Simulation summary

According to DFT (PBEsol), Pd6Ca2As3 [P-62m] has a mean atomic volume of 18.0 A^3/atom.

At the hybrid DFT (HSE06) level, Cd substituting for Li in LiMnO2 [Fddd] (1 in 8) shows a calculated widest band gap in the vicinity of the Fermi level of 1.829 eV, a calculated HOMO-LUMO gap of 1.829 eV, a total spin magnetic moment of the cell of 1 μ_B and a largest local spin magnetic moment μ_spin of 4.353 μ_B.